Simulation summary

Calculations on interstitial H next to interstitial O in HfO2 in Pca21 (charge 0, spin 1/2, about C1 symmetry, nucleus: O with 1 H at 0.99 Å and 3 Hf at 2.14 to 2.40 Å, part of the defect, 2.29 Å from the atom with the most spin) with DD-PBE0 on HSE06 geometries (remark: this charge is never the stable one; the electron may be partly the host's own) yield an isotropic hyperfine parameter a for ¹⁷O of -10.2 MHz, an anisotropic part b of the ¹⁷O hyperfine interaction (A∥ = a_iso + 2b) of -2.99 MHz, a ¹⁷O quadrupolar coupling constant C_Q of -4.55 MHz and a spin density integrated over the atom's Voronoi cell of 0.015 electrons.
Calculations on V_O-N_O in α-Al₂O₃ in R-3c (charge +2, spin 1/2, about C1 symmetry, nucleus: O with 4 Al at 1.83 to 2.02 Å, 2.6 Å from the atom with the most spin) with HSE06 yield an isotropic hyperfine parameter a for ¹⁷O of -11.8 MHz, an anisotropic part b of the ¹⁷O hyperfine interaction (A∥ = a_iso + 2b) of -5.93 MHz, a ¹⁷O quadrupolar coupling constant C_Q of 2.51 MHz, an EFG asymmetry parameter η of 0.57, a spin density integrated over the atom's Voronoi cell of 0.032 electrons and a PAW-sphere s spin population of the atom of 0.002 electrons.
With PBEsol on HSE06 geometries, we obtain for the point defect Cu_Ti in tetragonal SrTiO₃ in I4/mcm (charge -2, spin 1/2, about C1 symmetry, nucleus: O with 1 Ti at 1.81 Å, 1 Cu at 2.10 Å and 4 Sr at 2.59 to 2.87 Å, 2.1 Å from the atom with the most spin, mean of 2 alike) (remark: some of the distortion may be the host's own) an isotropic hyperfine parameter a for ¹⁷O of -6.92 MHz, an anisotropic part b of the ¹⁷O hyperfine interaction (A∥ = a_iso + 2b) of -3.57 MHz, a ¹⁷O quadrupolar coupling constant C_Q of -0.48 MHz and a spin density integrated over the atom's Voronoi cell of 0.017 electrons.
Calculations on the point defect C_O in alpha-quartz SiO₂ in P3₂21 (charge -1, spin 1/2, about C1 symmetry, nucleus: O with 2 Si at 1.59 to 1.64 Å, 2.81 Å from the atom with the most spin) with HSE06 yield an isotropic hyperfine parameter a for ¹⁷O of -5.89 MHz, an anisotropic part b of the ¹⁷O hyperfine interaction (A∥ = a_iso + 2b) of -1.17 MHz, a ¹⁷O quadrupolar coupling constant C_Q of -5.23 MHz, an EFG asymmetry parameter η of 0.30, a spin density integrated over the atom's Voronoi cell of 0.007 electrons and a PAW-sphere s spin population of the atom of 0.001 electrons.
With DD-PBE0 on HSE06 geometries, we obtain for Zn_Ga-Si_Ga in monoclinic InGaZnO₄ in P2/m (Ga and Zn ordered in rows, charge +1, spin 1/2, about C1 symmetry, nucleus: O with 1 Ga at 1.94 Å and 2 Zn at 2.06 to 2.15 Å, with the most spin) an isotropic hyperfine parameter a for ¹⁷O of -52.0 MHz, an anisotropic part b of the ¹⁷O hyperfine interaction (A∥ = a_iso + 2b) of -121 MHz, a ¹⁷O quadrupolar coupling constant C_Q of -12.3 MHz and a spin density integrated over the atom's Voronoi cell of 0.793 electrons.
With HSE06, we obtain for the point defect Fe_Zr in monoclinic ZrO₂ (charge 0, spin 2, about C1 symmetry, nucleus: O with 1 Fe at 2.00 Å and 3 Zr at 2.20 to 2.36 Å, 2.0 Å from the atom with the most spin) (remark: the ground state is unsure) an isotropic hyperfine parameter a for ¹⁷O of -3.54 MHz, an anisotropic part b of the ¹⁷O hyperfine interaction (A∥ = a_iso + 2b) of 2.19 MHz, a ¹⁷O quadrupolar coupling constant C_Q of -4.26 MHz, an EFG asymmetry parameter η of 0.16, a spin density integrated over the atom's Voronoi cell of -0.023 electrons and a PAW-sphere s spin population of the atom of 0.001 electrons.
With r²SCAN on HSE06 geometries, we obtain for O_C-B_C in 4H-SiC (4H polytype, charge 0, spin 1/2, on the hexagonal site of C and the quasi-cubic site of C, about Cs symmetry, nucleus: O with 3 Si at 1.81 to 1.88 Å, part of the defect, 2.63 Å from the atom with the most spin) (remark: in a test radical the isotropic part was over 25% off the all-electron value) an isotropic hyperfine parameter a for ¹⁷O of -170 MHz and an anisotropic part b of the ¹⁷O hyperfine interaction (A∥ = a_iso + 2b) of -10.3 MHz.
With r²SCAN on HSE06 geometries, we obtain for the point defect N_O in anatase TiO₂ (charge +2, spin 1/2, about Cs symmetry, nucleus: O with 1 N at 1.37 Å and 2 Ti at 1.96 to 2.09 Å, 1.37 Å from the atom with the most spin) (remark: this charge is never the stable one; in a test radical the isotropic part was over 25% off the all-electron value) an isotropic hyperfine parameter a for ¹⁷O of -42.7 MHz and an anisotropic part b of the ¹⁷O hyperfine interaction (A∥ = a_iso + 2b) of -46.6 MHz.
Calculations on the point defect V_O in argutite (GeO₂) (charge +1, spin 1/2, about C2v symmetry, nucleus: O with 3 Ge at 1.86 to 1.95 Å, 1.86 Å from the atom with the most spin) with r²SCAN on HSE06 geometries (remark: this charge is never the stable one; in a test radical the isotropic part was over 25% off the all-electron value) yield an isotropic hyperfine parameter a for ¹⁷O of -143 MHz and an anisotropic part b of the ¹⁷O hyperfine interaction (A∥ = a_iso + 2b) of -14.6 MHz.
Calculations on interstitial H next to interstitial H in MgO in Fm-3m (charge -1, spin 1/2, about D2h symmetry, nucleus: O with 6 Mg at 2.05 to 2.19 Å and 1 H at 2.21 Å, 2.21 Å from the atom with the most spin, mean of 4 alike) with HSE06 (remark: this charge is never the stable one) yield an isotropic hyperfine parameter a for ¹⁷O of -52.9 MHz, an anisotropic part b of the ¹⁷O hyperfine interaction (A∥ = a_iso + 2b) of -7.53 MHz, a ¹⁷O quadrupolar coupling constant C_Q of 0.62 MHz, an EFG asymmetry parameter η of 0.17, a spin density integrated over the atom's Voronoi cell of 0.046 electrons and a PAW-sphere s spin population of the atom of 0.006 electrons.
With HSE06, we obtain for V_In-Mg_In in bixbyite In₂O₃ in Ia-3 (charge 0, spin 1, on the In site with 6 O at a mean 2.18 Å and the In site with 6 O at a mean 2.19 Å, about C1 symmetry, nucleus: O with 3 In at 2.06 to 2.15 Å, 3.61 Å from the atom with the most spin) an isotropic hyperfine parameter a for ¹⁷O of -2.60 MHz, an anisotropic part b of the ¹⁷O hyperfine interaction (A∥ = a_iso + 2b) of -2.44 MHz, a ¹⁷O quadrupolar coupling constant C_Q of 5.88 MHz, an EFG asymmetry parameter η of 0.40, a spin density integrated over the atom's Voronoi cell of 0.025 electrons and a PAW-sphere s spin population of the atom of 0.001 electrons.